Computed values

r2SCAN+rVV10 predicts that BiSn2In in Fm-3m, no. 225 has a colour CIELAB (L*) of 91, a colour CIELAB (a*) of 1, a colour CIELAB (b*) of -5 and a colour CIELAB (C*) of 5.